First-principles data

Calculations on an ordered monolayer of the sulfonic acid C6H6O3S (R-SO3H → RSO3* + ½ H2, R = phenyl) on bare (100)-oriented copper surface (5.26 molecules/nm², 2 per cell) with r²SCAN+rVV10 on rev-vdW-DF2 geometries (remark: this kind of calculation missed its lab check; such changes were mostly too negative) yield a ΔWF upon coating of -1.79 eV.